Computed values

## gaseous PBr2⁻, singlet, anion of: phosphorus dibromide
r2SCAN-D4//ωB97X-D3(BJ) results
singlet-to-triplet electronic energy change: 0.05 eV

## Si<sub>2</sub>H<sub>6</sub> adsorbate on a dried a-SiO<sub>2</sub> slab with strained, exposed Si and 1.4 free OH groups/nm², coverage 0.69 per nm², intact
r2SCAN+rVV10 results
remark: one small patch, and a learned potential made the glass; the surface is metastable, as it has a lower form; at best metastable, as a reacted form is lower in r2SCAN+rVV10
change in vacuum level on adsorption: -0.08 eV

## gas-phase dissociative electron attachment e⁻ + Zr(vinyl)(OMe)3 → Zr(vinyl)(OMe)2 + OCH3⁻
B2GP-PLYP-D3(BJ)//ωB97X-D3(BJ) results
remark: not checked against measurements
thermodynamic threshold energy at 0 K: 3.53 eV

## the gas-phase reaction HF + SiH3OSiOSiH3 → SiHF(OSiH3)2, second reactant: a molecular model of a twofold Si, which is a silylene; surface modeled: silica
ωB97X-D3(BJ) results
d(H-F) for the reacting bond of reactant 1: 0.93 angstrom
Mayer bond order in reactant 1 of the H–F bond involved in the reaction: 0.97

## aqueous conversion of [MoO2(C6H5O2)2] (distorted octahedral, singlet, ligand bound by 2 phenolic O and 2 phenolic OH, protonated at coordinated phenolic O ×2) to [MoO2(C6H5O2)(C6H6O2)(OH)] (octahedral, singlet, ligand bound by 1 phenolic O and 2 phenolic OH, protonated at coordinated phenolic O ×2 and phenolic O), balanced by liquid water; ligand, in any protonation state: catecholate
PBE0-D3(BJ)/SMD//B3LYP-D4 with no outer waters results
remark: not checked against measurements
ΔG⦵ at 25 °C: 20.3 kJ mol⁻¹

## NH<sub>2</sub>/NH-terminated amorphous Si<sub>3</sub>N<sub>4</sub> (4.3 NH<sub>2</sub>/nm², 4.3 NH/nm²), reaction N-H* + PH3 → N-PH2* + H2, 1.16 nm² cell
rev-vdW-DF2//r2SCAN+rVV10 results
remark: not checked against measurements; its edge-sharing tetrahedra may be unusually reactive; one patch of a glass that a learned potential made; the slab has a lower form
energy change of reaction from isolated reactants to adsorbed products: 0.15 eV
E(separated products) − E(separated reactants): 0.24 eV
product desorption energy: 0.09 eV

## amorphous InZnO_x (In/Zn = 5/1), Zn atom (bonded to 4 O at 1.87 to 2.08 Å), defect-free, quenched sample 2
LAK on r2SCAN geometries results
remark: such values missed their lab check; a learned potential made the glass; the sign means little, as η is near 1
⁶⁷Zn quadrupolar coupling constant C_Q: 23.9 MHz

## Al<sub>2</sub>O<sub>3</sub> (amorphous, 7.2 surface OH per nm²), surface O atom (bonded to H and 2 Al; donating an H bond to O; 2.5 Å below the adsorbate-free surface's top heavy atom) beside reacted SiCl2 (turned into Cl2HOSi (with OH from the slab, on Al)), coverage 0.90 per nm²
HSE06 ΔSCF on r2SCAN+rVV10 geometries results
remark: its lab check passed, but had no case like this; one small patch, and a learned potential made the glass; the surface is metastable, as it has a lower form; other products may be lower
binding energy E<sub>b</sub> of the oxygen 1s level with respect to the vacuum level of the surface without adsorbates (calibrated to one measured line): 537.81 eV
O 1s BE shift from the substrate signal: 1.82 eV

## CH<sub>3</sub>CH(CH<sub>3</sub>)NC(CH<sub>2</sub>)NCH(CH<sub>3</sub>)CH<sub>3</sub>(a) → CH<sub>3</sub>CH(CH<sub>3</sub>)NC(CH<sub>2</sub>)NC(CH<sub>3</sub>)CH<sub>3</sub>(a) + H(a) on NiSi(111)-Ni/Si
rev-vdW-DF2 results
remark: the barrier may be too low, as DFT didn't follow the whole path
carbon-hydrogen distance in the activated complex (bond being broken): 1.86 angstrom
magnitude of the TS imaginary frequency with the slab atoms held fixed: 217 cm^-1
q<sub>ads</sub>(TS), net Bader charge: -1.93 e
ΔE<sub>ZPE</sub>‡ for the forward reaction: -0.19 eV

## 2H-MoS2 (P63/mmc), interstitial As
r2SCAN+rVV10 results
nearest-neighbour distance d<sub>NN</sub> of As (neighbour: S), charge +2: 2.46 angstrom
nearest-neighbour distance d<sub>NN</sub> of As (neighbour: S), charge +1: 2.46 angstrom
nearest-neighbour distance d<sub>NN</sub> of As (neighbour: S), charge -1: 2.06 angstrom

## gas-phase reaction Ti(OH) → Ti + OH
ωB97M-V//PBE0-D3(BJ) results
remark: not checked against measurements; a ground state's spin is unsure
reaction enthalpy for bond cleavage at 298 K: 426.8 kJ mol⁻¹
ΔG (298 K, 1 bar): 394 kJ mol⁻¹
ΔG (500 K, 1 bar): 371 kJ mol⁻¹
ΔG (700 K, 1 bar): 349 kJ mol⁻¹

## interstitial hydrogen in low-density amorphous InGaZnO<sub>4</sub> (4.75 g/cm³), 168-atom sample no. 2, Fermi level at the conduction band minimum, against ½H2
DD-PBE0 results
remark: a learned potential made the glass; not checked against measurements
formation energy at the most stable site in charge state +1: -0.38 eV
E<sub>form</sub> at the most stable site (q = -1, hydride only for q = -1): -0.29 eV

## neutral Li atom interacting with a neutral Ni atom in vacuum, lowest electronic state found
scalar-relativistic r2SCAN results
splitting between the two lowest-energy electron configurations found (R = 1.6 Å): 0.53 eV
splitting between the two lowest-energy electron configurations found (R = 1.8 Å): 0.46 eV

## aqueous oxidation of the Si-H bond of Si(OSiH3)(SiH3)2-H (a cluster model of silicon's native oxide) by H2O2, 3 further explicit waters, etchant at 1 mol/L, multistep oxidation
ωB97M-V/C-PCM//B3LYP-D4 results
remark: this method missed its lab check
Gibbs free energy of association of the separated reactants into the reactant complex at 25 °C: 35.3 kJ mol⁻¹
ΔG(INT) vs. separated reactants (adduct, 25 °C): 88.1 kJ mol⁻¹
ΔG‡ of TS2 for H transfer with O–H formation, Si–H cleavage and O–O cleavage at 25 °C, measured from the separated reactants: 136.0 kJ mol⁻¹
relative Gibbs energy of the post-reaction complex (25 °C, separated reactants as zero): -414.8 kJ mol⁻¹

## bare Ru(0001), inhibitor layer of methanesulfonic acid (bound by MeSO3H → CH3SO3* + ½ H2), 1.57 nm² cell, 0.6 molecules per nm²
r2SCAN+rVV10 results
mean d(O-Ru) of the bonds to the surface: 2.20 angstrom
mean Bader charge of the largest adsorbed fragment of a molecule: -0.65 e
change in surface dipole moment per simulation cell from the uninhibited surface (positive when its positive end faces outward): 0.68 e Å

## coherent, periodic (111) multilayer of perovskite-phase SrTiO<sub>3</sub> and LaScO<sub>3</sub>, 2 and 2 cation planes in turn, stress-free, space group P1, pseudocubic axes a ≤ b ≤ c
PBEsol on r2SCAN+rVV10 geometries results
remark: not checked against measurements
mean Sr Born charge Z* parallel to a: 2.50 e
mean Born charge of strontium in the b direction: 2.56 e
mean Born effective charge Z*<sub>cc</sub> of Sr: 2.60 e
mean La Born charge Z* parallel to a: 4.07 e
mean Born charge of lanthanum in the b direction: 4.30 e
mean Born effective charge Z*<sub>cc</sub> of La: 4.24 e